At the PET-OMAD-S (machine-learned potential) level, Ge3 S2 Se1 (P-3m1) shows an elastic stiffness constant C44 of 59.47 GPa.

According to SevenNet-l3i5 (machine-learned potential), the indium scandium nitride InScN2 (P4/mmm) has an elastic stiffness constant C44 of 92.91 GPa.

According to MACE-MPA-0 (machine-learned potential), Ge1 Ru4 Si3 (R3) has an elastic stiffness constant C44 of 97.16 GPa.

According to SevenNet-0+D3(BJ) (machine-learned potential), the sodium bismuth hafnium oxide NaBiHf2O6 (P4/mmm) has an elastic stiffness constant C44 of 51.41 GPa, a Poisson's ratio (Hill) of 0.315, an aggregate compressional wave velocity V_P of 5.617 km s⁻¹, a v_t (polycrystal) of 2.922 km s⁻¹ and a Debye temperature derived from elastic moduli of 407.7 K.